First-principles data

Al<sub>5</sub>Cu in P-3m1; r2SCAN+SOC; average volume per atom 15.1 Å³/atom
YTeF in P6<sub>3</sub>mc; HSE06; theoretical energy gap 2.17 eV